DFT-r2SCAN predicts that neutral V_Pt (next to 8 Al, 1 Ni and 5 Pt) in IrPt₂Ni₃Al₆ (space group P4mm) (48-atom cell, from the pure elements) has a formation energy E_f of 1.32 eV.